Simulation summary

R8 Ge (space group R-3) by DFT (LDA) → density of states within about 0.2 eV of the Fermi energy 0.152 states/eV per atom
GeSi3O8 (space group Fmm2) by HSE06@PBE → calculated minimum direct band gap 6.347 eV
VSSe (space group P63mc), on the lattice of MoSSe by DFT (r2SCAN) → density of states within about 0.2 eV of the Fermi energy 0.131 states/eV per atom, DOS spin polarization near EF -19.00 %, largest single-site spin moment (m_max) 0.971 μB
Sr3HfTiO7 (space group I4mm), -2.4% biaxial strain in the (001) plane by PBE0 → calculated minimum direct band gap 4.463 eV
SnSi2CGe2 (space group Imm2), (100) plane strained biaxially by +1.2% by DFT-PBE → density of states within about 0.2 eV of the Fermi energy 0.024 states/eV per atom, E(ε) − E(0) 3.483 meV atom⁻¹, mean in-plane stress σ∥ (positive = tensile) 2.407 GPa
BaSrIrO4 (space group I4mm), [110]–[001] shear strain: +3% by DFT-PBEsol → mean NN distance 2.152 Å, shortest Ba nearest-neighbour distance 2.506 Å, longest Ba bond length in the first coordination shell 2.866 Å
In3GaN4 (space group P3m1), on the lattice of In3ScN4 by DFT (r2SCAN) (remark: without LO-TO splitting) → top zone-centre optical mode 635 1/cm
ζ′-Au5Sn by DFT-PBEsol → density of states within about 0.2 eV of the Fermi energy 0.276 states/eV per atom